tetragonal MnFeAs in P4/nmm by r²SCAN + SOC => magnetocrystalline anisotropy energy per unit volume -1.05 MJ/m³, E_MCA -0.14 meV per magnetic atom
manganese iridium selenide MnIrSe₄ in P2/m by r²SCAN + SOC => magnetocrystalline anisotropy energy per unit volume 0.23 MJ/m³, E_MCA 0.17 meV per magnetic atom
CaHfNi₁₀ intermetallic in Pmmm by r²SCAN + SOC => magnetocrystalline anisotropy energy per unit volume 0.42 MJ/m³, E_MCA 0.040 meV per magnetic atom, magnetic anisotropy field H_K 3.7 T, κ (magnetic hardness) 2.55, theoretical maximum energy product 16 kJ/m³
lanthanum cobalt arsenide LaCo₂As₂ in I4/mmm by r²SCAN + SOC => magnetocrystalline anisotropy energy per unit volume 0.24 MJ/m³, E_MCA 0.065 meV per magnetic atom, magnetic anisotropy field H_K 2.3 T, κ (magnetic hardness) 2.09, theoretical maximum energy product 14 kJ/m³
Ti₃TaCo₄ intermetallic in R-3m by r²SCAN + SOC => magnetocrystalline anisotropy energy per unit volume 0.70 MJ/m³, E_MCA 0.12 meV per magnetic atom, magnetic anisotropy field H_K 3.6 T, κ (magnetic hardness) 1.91, theoretical maximum energy product 48 kJ/m³
Cs2Li2CoO4 in P-1 by r²SCAN + SOC => magnetocrystalline anisotropy energy per unit volume 0.095 MJ/m³, E_MCA 0.088 meV per magnetic atom
VNiRhIr intermetallic in Pmmm by r²SCAN + SOC => magnetocrystalline anisotropy energy per unit volume 0.21 MJ/m³, E_MCA 0.022 meV per magnetic atom
Ta₆Cr₅Ru intermetallic in Immm by r²SCAN + SOC => magnetocrystalline anisotropy energy per unit volume 0.059 MJ/m³, E_MCA 0.013 meV per magnetic atom
MnGe₂F₆ in P2₁/c by r²SCAN + SOC => magnetocrystalline anisotropy energy per unit volume 0.013 MJ/m³, E_MCA 0.012 meV per magnetic atom
Rb2CuFeCl6 in Fm-3m by r²SCAN + SOC => magnetocrystalline anisotropy energy per unit volume -0.031 MJ/m³, E_MCA -0.046 meV per magnetic atom
Ti6FeNi5 in P2/m by r²SCAN + SOC => magnetocrystalline anisotropy energy per unit volume 0.040 MJ/m³, E_MCA 0.040 meV per magnetic atom
CrGeON in Pmc2₁ by r²SCAN + SOC => magnetocrystalline anisotropy energy per unit volume 0.021 MJ/m³, E_MCA 0.0070 meV per magnetic atom
zirconium manganese silicide ZrMn₆Si₆ in P6/mmm by r²SCAN + SOC => magnetocrystalline anisotropy energy per unit volume 0.090 MJ/m³, E_MCA 0.016 meV per magnetic atom
LuCrPoO6 in P-31c by r²SCAN + SOC => magnetocrystalline anisotropy energy per unit volume 0.18 MJ/m³, E_MCA 0.13 meV per magnetic atom
Ti₆CoZn intermetallic in I4/mmm by r²SCAN + SOC => magnetocrystalline anisotropy energy per unit volume 0.025 MJ/m³, E_MCA 0.020 meV per magnetic atom
Fe₂MnGa intermetallic in I4/mmm by r²SCAN + SOC => magnetocrystalline anisotropy energy per unit volume 0.81 MJ/m³, E_MCA 0.088 meV per magnetic atom, magnetic anisotropy field H_K 1.0 T, κ (magnetic hardness) 0.50, theoretical maximum energy product 806 kJ/m³